Computed values

Crystal & Space group & System & Method & Remark & Result \\
\hline
SnO2 (P42/mnm) with Si on 2.08% of the Sn sites (5.7×10²⁰ cm⁻³) & - & periodic array of neutral dopants, at the undoped r2SCAN lattice, no spin-orbit coupling & LAK on r2SCAN geometries & not checked against measurements & shift on doping of the lowest level into which the valence band edge splits -0.148 eV; spectral weight of the lowest level into which the valence band edge splits 20 %; shift on doping of the second-lowest level into which the valence band edge splits 0.099 eV; spectral weight of the second-lowest level into which the valence band edge splits 78 % \\
HBr/β-Ga$_{2}$O$_{3}$(010) (reconstructed, initially bare, HBr coverage 7.3 nm⁻²) & - & surface unit cell of 1.37 nm² & r2SCAN+rVV10 & a rebuilt layer, which a real surface needn't reach; from a provisional projection & mean ICOHP of the intact back bonds to O before the modification (surface Ga bonded to 1 Br of the added atoms) -4.41 eV; mean ICOHP of the intact back bonds to O after the modification (surface Ga bonded to 1 Br of the added atoms) -4.87 eV \\
amorphous In-Ga-Zn oxide (In:Ga:Zn = 3:1:1) & - & O atom (neighbours In at 2.07 Å (which has 4 O), In at 2.22 Å (5 O), In at 2.25 Å (6 O), In at 2.35 Å (6 O); 2.72 Å from the defect) at an O vacancy (charge +1; the missing O was bonded to 3 In; nearest metals In at 2.1 Å, In at 2.1 Å, In at 2.1 Å, Ga at 3.5 Å and In at 3.8 Å) & LAK on r2SCAN geometries & not checked against measurements; a learned potential made the glass; this form is never the stable one in HSE06 & isotropic ¹⁷O hyperfine coupling -65.7 MHz; principal ¹⁷O hyperfine value (smallest in size) -51.1 MHz; principal ¹⁷O hyperfine value (middle in size) -51.9 MHz; principal ¹⁷O hyperfine value (largest in size) -94.0 MHz \\
wurtzite Al$_{0.67}$Sc$_{0.33}$N doped with 8.33% B on the cation sites & - & stress-free, Al$_{28}$Sc$_{16}$B$_{4}$N$_{48}$ SQS supercell, one configuration & r2SCAN+rVV10 & - & volume per cation site 22.43 Å³; c/a ratio 1.516; mean internal parameter u 0.4027 \\
gas-phase reaction Zn(NEtMe)2 + NH3 → Zn(NH2)(NEtMe) + HNEtMe & - & - & transition-state theory on ωB97M-V//PBE0-D3(BJ) & not checked against measurements; the barrier from the reactants' complex may be much higher & log10 of the rate per molecule in s⁻¹ under 100 Pa of the co-reactant (200 °C) 1.2; log10 of the rate per molecule in s⁻¹ under 100 Pa of the co-reactant (300 °C) 1.4; log10 of the rate per molecule in s⁻¹ under 100 Pa of the co-reactant (400 °C) 1.6 \\
gaseous acac & - & name: the neutral radical of the acetylacetonato ligand & ωB97X-D3(BJ) & - & shortest C-H bond length 1.095 Å; longest C-H bond length 1.102 Å; shortest C-C bond length 1.467 Å; longest C-C bond length 1.515 Å; C-O bond length 1.226 Å \\
a free-standing (101) film of 8 cation layers cut from polar orthorhombic (Pca21) ZrO2 & - & polar axis c, with 1 × (NH2⁻ added on the positive face and H⁺ added on the negative face) per 37 Å² cell & r2SCAN on r2SCAN+rVV10 geometries & not checked against measurements; sensitive to the arrangement of H & vacuum level at the polarization's positive face minus that at its negative face 0.18 eV \\
zinc-blende SiGe & #216 & Mn$_{\mathrm{i}}$ center, ordered alloy, total magnetic moment 5 μB for q = +2 and 4 μB for q = +1 & HSE06 & such values missed their lab check & relaxation energy (charge +2, from the geometry of charge +1) 0.09 eV; Huang Rhys factor (charge +2, from the geometry of charge +1) 4.7; effective phonon energy (charge +2, along the +2/+1 configuration coordinate) 20 meV; relaxation energy (charge +1, from the geometry of charge +2) 0.09 eV; Huang Rhys factor (charge +1, from the geometry of charge +2) 4.2; effective phonon energy (charge +1, along the +2/+1 configuration coordinate) 21 meV \\